Simulation summary

Formula, Case, Method, Remark, Shortest bond length Ir-Ir [Å], Longest bond length Ir-Ir [Å], Bond length Ir-Cl (to the adsorbate) [Å]
adsorbate-free Ir (111) facet, "surface Ir atom (bonded to 9 Ir, and to Cl of the adsorbate; level with the adsorbate-free surface's top heavy atom; one of 6 alike) beside reacted SOCl2 (split into OS (on Ir) and 2 × Cl (on Ir)), at a coverage of 0.98/nm²", r2SCAN+rVV10, other products may be lower, 2.65, 2.76, 2.46